DFT results

Within DFT-r2SCAN, TlFeO2 (R-3c) is found to have a site magnetic moment (max.) of 3.49 μ_B, a spontaneous magnetization of 0.00 T and a lowest energy among non-FM spin configurations, referenced to FM of -443 meV per magnetic atom. CrWO3(OH)3 (R3) was studied in DFT-r2SCAN, where its site magnetic moment (max.) equals 2.38 μ_B, its spontaneous magnetization equals 0.00 T and its lowest energy among non-FM spin configurations, referenced to FM equals -4 meV per magnetic atom. Within DFT-PBE, LiFeSiO4 (Pc) is found to have a site magnetic moment (max.) of 3.60 μ_B, a spontaneous magnetization of 0.00 T and a lowest energy among non-FM spin configurations, referenced to FM of -14.2 meV per magnetic atom. gadolinium(II) oxide (GdO) (Fm-3m) was studied in DFT-r2SCAN, where its site magnetic moment (max.) equals 6.94 μ_B, its spontaneous magnetization equals 0.00 T, its absolute value of the spin polarization at E_F equals 0.0 % and its lowest energy among non-FM spin configurations, referenced to FM equals -61 meV per magnetic atom. Gd6PdGaAl (Immm) was studied in DFT-r2SCAN, where its site magnetic moment (max.) equals 7.34 μ_B, its spontaneous magnetization equals 2.20 T, its absolute value of the spin polarization at E_F equals 30 % and its lowest energy among non-FM spin configurations, referenced to FM equals 6.6 meV per magnetic atom. Within DFT-r2SCAN, NaCrVO4 (Imma) is found to have a site magnetic moment (max.) of 2.42 μ_B and a spontaneous magnetization of 0.30 T. Within r2SCAN+U, lithium manganese(III,IV) oxide (LiMn2O4) (P-3m1) is found to have a site magnetic moment (max.) of 4.21 μ_B, a spontaneous magnetization of 1.20 T and a lowest energy among non-FM spin configurations, referenced to FM of 9.7 meV per magnetic atom. Within DFT-r2SCAN, BaCrCoP2 (I-4m2) (remark: the magnetic order is undecided) is found to have a site magnetic moment (max.) of 2.39 μ_B, a spontaneous magnetization of 0.13 T and an absolute value of the spin polarization at E_F of 46 %.